Simulation summary

Task: estimate the DFT-PBEsol result for SnInCu (No. 131).
Answer: incompressibility 72 GPa

Q: What does DFT-PBEsol give for Hf$_{2}$N$_{2}$Se (No. 71)?
A: The frequency of the lowest Γ-point optical mode (negative values denote imaginary frequencies) is 47.25 cm^-1, the relative permittivity ε$_{r}$ (electronic contribution, averaged over directions) is 8.551, the Tr(κ$_{L}$)/3 at room temperature is 9.755 W/m·K, the Tr(κ$_{L}$)/3 at room temperature with zero isotopic mass variance is 9.906 W/m·K and the direction-averaged n(0) is 2.924.